| compound | symmetry | case | functional | remark | result |
|---|---|---|---|---|---|
| barium chlorate (Ba(ClO3)2) | Fdd2 | - | DFT-r2SCAN | - | static dielectric constant 7 |
| half-Heusler YNiSb | - | for T = 300 K | DFT-r2SCAN | - | frequency below which heat is carried (50%) 98 cm-1; frequency below which heat is carried (90%) 142 cm-1 |
| Pd3P2Se6S2 | P-3m1 | for T = 300 K | r2SCAN+rVV10 | - | frequency below which heat is carried in 100 nm grains (50%) 30 cm-1; frequency below which heat is carried in 100 nm grains (90%) 103 cm-1 |
| sodalite-type Cd4Al6O12Te | - | for T = 600 K | DFT-r2SCAN | - | lattice thermal conductivity 3.1 W/(m K); isotopically pure lattice thermal conductivity 3.3 W/(m K); lattice thermal conductivity in 100 nm grains 2.0 W/(m K); lattice thermal diffusivity 1.3 mm²/s; isochoric heat capacity 2.37 MJ/(m³ K); heat capacity weighted anharmonic linewidth percent of frequency 3.1 |
| SmCOB (Ca4SmO(BO3)3) | Cm | - | DFT-r2SCAN | signs depend on the cell's orientation | ions' part of the Pockels coefficient (r42) -1.20 pm/V; ions' part of the Pockels coefficient (r62) -0.50 pm/V; ions' part of the Pockels coefficient (r31) 0.67 pm/V; ions' part of the Pockels coefficient (r33) 0.77 pm/V; ions' part of the Pockels coefficient (r21) -0.32 pm/V; ions' part of the Pockels coefficient (r53) 0.45 pm/V |
| PrPdZn intermetallic | P-62m | - | DFT-r2SCAN | - | highest mode slope 4.2 cm-1/GPa; highest mode Gruneisen parameter 2.20; least Gruneisen parameter of modes from 50 cm-1 1.1; bulk modulus 84 GPa |
| Zn3In2Te6 | R3 | - | r2SCAN+rVV10 | - | volume 32 Å³ per atom |
| MnSn(PO4)2 | P2_1/m | for T = 600 K | r2SCAN+U | - | median free path (heat carriers) 19 nm; median speed (heat carriers) 2.8 km/s; median lifetime (heat carriers) 6.4 ps |
| barium yttrium copper selenide (BaYCuSe3) | Cmcm | for T = 300 K | r2SCAN+rVV10 | - | frequency below which heat is carried in 100 nm grains (50%) 54 cm-1; frequency below which heat is carried in 100 nm grains (90%) 134 cm-1 |
| Ga2TaSbO8 | Cmmm | - | DFT-r2SCAN | - | rms displacement at 298 K (Sb, a) 0.048 Å; rms displacement at 298 K (Sb, b) 0.070 Å; rms displacement at 298 K (Sb, c) 0.047 Å; rms displacement at 298 K (O, a) 0.071 Å; rms displacement at 298 K (O, b) 0.077 Å; rms displacement at 298 K (O, c) 0.064 Å |
| Ag2ZnSnTeS3 | Cm | - | r2SCAN+rVV10 and r2SCAN | - | mean electronic permittivity 8.03 |
| calcium tantalum oxide (Ca4Ta6O19) | I23 | negative charge carriers (e⁻) | r2SCAN + SOC | - | Seebeck coefficient at 900 K (doping 1e+18 per cm³) -588 μV/K; Seebeck coefficient at 900 K (doping 1e+19 per cm³) -391 μV/K; Seebeck coefficient at 900 K (doping 1e+20 per cm³) -202 μV/K; Seebeck coefficient at 900 K (doping 1e+21 per cm³) -58 μV/K |